| crystal | system | functional | remark | 0/-1 CTL referenced to the 4H-SiC VBM [eV] |
|---|---|---|---|---|
| O dangling bond (backed by one Si) near the interface of SiO2 on the polar faces of 4H-SiC | 3.3 Å deep in amorphous SiO2 measured from interface 1, SiO2 on the (0001) Si face of 4H-SiC | DFT-r2SCAN | one site in one model; the same calculation in HSE06 missed its lab check | 0.59 |